## Ta2WVC4 (No. 65)
rev-vdW-DF2 results
density of electronic states g(E) within roughly 0.2 eV on either side of the Fermi level: 0.444 states/eV per atom

## MgAgInAl (No. 8), keeping the MgAgInGa lattice
PBEsol+D3 results
density of electronic states g(E) within roughly 0.2 eV on either side of the Fermi level: 0.270 states/eV per atom
mean carrier speed at the Fermi energy: 10.06 10⁵ m/s

## SrNiRuGe2 (I-4m2)
r²SCAN+rVV10 results
density of electronic states g(E) within roughly 0.2 eV on either side of the Fermi level: 0.327 states/eV per atom

## Ba3AlO (No. 221)
TM results
density of electronic states g(E) within roughly 0.2 eV on either side of the Fermi level: 0.995 states/eV per atom

## WMo3N4 (No. 35)
HSE06 results
density of electronic states g(E) within roughly 0.2 eV on either side of the Fermi level: 0.413 states/eV per atom

## BaZnNiGa (No. 160)
r²SCAN+rVV10 results
density of electronic states g(E) within roughly 0.2 eV on either side of the Fermi level: 0.604 states/eV per atom
mean carrier speed at the Fermi energy: 4.287 10⁵ m/s
free-carrier plasma energy averaged over all directions: 4.242 eV
in-plane Drude plasma frequency: 4.951 eV
Drude ħω_p (c-axis component): 2.228 eV
bulk resistivity × MFP, directional mean: 16.27 10⁻¹⁶ Ω m²

## La3Rh2In3 (No. 189), keeping the Sc3Rh2In3 lattice
r²SCAN results
density of electronic states g(E) within roughly 0.2 eV on either side of the Fermi level: 0.690 states/eV per atom

## Ru2Al3 (No. 139)
r²SCAN-L results
density of electronic states g(E) within roughly 0.2 eV on either side of the Fermi level: 0.267 states/eV per atom

## Mo (molybdenum) (No. 66)
HISS results
density of electronic states g(E) within roughly 0.2 eV on either side of the Fermi level: 0.802 states/eV per atom

## TiNb6Ga (Amm2)
HSE03+SOC results
density of electronic states g(E) within roughly 0.2 eV on either side of the Fermi level: 0.969 states/eV per atom

## TiW2CN2 (No. 38)
BLYP results
density of electronic states g(E) within roughly 0.2 eV on either side of the Fermi level: 0.077 states/eV per atom

## MoNi2Al (No. 123)
SCAN+rVV10 results
density of electronic states g(E) within roughly 0.2 eV on either side of the Fermi level: 0.760 states/eV per atom
mean carrier speed at the Fermi energy: 3.839 10⁵ m/s